First-principles data

- Co7Cu3 (space group P3m1): optB88-vdW density of states within about 0.4 eV of the Fermi energy 0.881 states/eV per atom, spin polarization near the Fermi level -49.61 %, largest local magnetic moment (spin contribution) 1.610 μ_B
- Mg2Sc2Pt3 (space group R-3m): SevenNet-0 (machine-learned potential) G_Hill 25.97 GPa, Hill Young's modulus EH 71.37 GPa, elastic stiffness constant C11 137.0 GPa, elastic stiffness constant C12 89.00 GPa, elastic stiffness constant C13 68.63 GPa, elastic stiffness constant C33 127.8 GPa
- In4HgTe3 (space group P2/c), As substituting for Te (As_Te) (site 2 of 3), 1 in 12: PET-OMAD-S (machine-learned potential) substitution energy E_sub 0.54 eV
- PtPd4Cu4 (space group I4/mmm): optPBE-vdW (remark: doubtful: it includes the strain energy of another functional's geometry) E_f -0.08 eV/atom
- BaBi2B2O7 (space group R32): HSE06 calculated energy band gap 3.73 eV
- CoCuAl5 (space group R3m), (11-20) surface, 5.6 Å film: r²SCAN calculated energy band gap 0.00 eV
- NiBiTe (space group Pmn21), (100) surface, 11.9 Å film: rVV10 (remark: doubtful: it includes the strain energy of another functional's geometry) surface energy σ 0.79 J m⁻²
- Ti3WAl2C2 (space group P3m1), (11-20) facet, 6.0 Å film: HSE03 (remark: doubtful: it includes the strain energy of another functional's geometry) surface energy σ 2.73 J m⁻²
- InGa7Sb8 (space group Pmm2), neutral Sb vacancy (site 4 of 6), 32-atom cell, from the pure elements: GGA-PBEsol (remark: doubtful) defect formation enthalpy ΔHf 2.99 eV
- Cs2InF5 (space group P4/mmm): DD-r2SCANH calculated widest gap in the density of states around EF 10.80 eV, calculated HOMO-LUMO energy gap ΔEHL 10.80 eV
- B2 PdAl (space group Pm-3m), Bi substituting for Pd (Bi_Pd), 1 in 16: HSE06 density of states within about 0.4 eV of the Fermi energy 0.235 states/eV per atom
- Ca2AgAl7 (space group P4mm), Pb substituting for Ag (Pb_Ag), 1 in 4: mBEEF density of states within about 0.4 eV of the Fermi energy 0.239 states/eV per atom
- V3W6Cr2, (110) thin film, about 8 Å thick (on the ordered crystal's own axes), with Mo for the outermost Cr: HSE06 vacuum work function 4.60 eV
- Cr (space group Im-3m), Sb substituting for Cr, 1 in 32: r2SCAN+rVV10 density of states within about 0.4 eV of the Fermi energy 0.643 states/eV per atom
- LaZrGe (space group P4/nmm), neutral La self-interstitial (La_i), 24-atom cell: vdW-DF density of states within about 0.4 eV of the Fermi energy 0.949 states/eV per atom
- double perovskite MgLa2GeO6, W substituting for La (W_La), 1 in 6: GGA-PBEsol substitution energy E_sub 8.62 eV